First-principles data

## ordered Rh5Sn0.5Ge2.5 (space group No. 6)
GGA-PBEsol results
near-Fermi-level density of states (DOS, window half-width ≈ 0.4 eV): 0.544 states/eV per atom

## K2GaH5 (space group No. 123)
r²SCAN results
elastic Debye temperature θD: 361.6 K